Computed values

formula  space group  system  method  remark  result
TaNbO5  P21/m  -  DFT-PBE  -  directionally averaged hole effective mass (harmonic mean) 2.444 m₀
cubic perovskite CsGeCl3  -  -  SCAN  -  directionally averaged hole effective mass (harmonic mean) 0.087 m₀
Zn2SnGeO6  R3  +1.6% biaxial strain in the (10-10) plane  DFT-PBEsol  doubtful  directionally averaged hole effective mass (harmonic mean) 2.364 m₀
HgZn5Se6  Pm  +2% equibiaxial strain in (001)  DFT (LDA)  -  directionally averaged hole effective mass (harmonic mean) 0.174 m₀; strain-induced change in total energy 7.069 meV atom⁻¹; average of the two in-plane principal stresses (tension taken as positive) 2.432 GPa